DFT results

Cu₃Co₂RhO₆ [C2/m] (gap: HSE06, wavelength: 235, period: 100, width: 30, height: 150) was studied in Meep, on r2SCAN+U with the gap of HSE06, where its wire grid polarizer contrast ratio at 235 nm equals 44.4 dB and its wire-grid transmittance T at λ = 235 nm equals 30 %.